Q: What does PBEsol on r2SCAN geometries give for dissolved Ca in W in Pm-3n (remark: the same calculation in r2SCAN missed its lab check on differences between solutes)?
A: The equilibrium activation enthalpy of vacancy-assisted diffusion, with its most stable site as the zero of energy is 5.78 eV.

Q: What does RPBE on r2SCAN geometries give for Ge impurity in hexagonal rhenium in P63/mmc (remark: the same calculation in r2SCAN missed its lab check on differences between solutes)?
A: The equilibrium activation enthalpy of vacancy-assisted diffusion, with its most stable site as the zero of energy is 4.42 eV.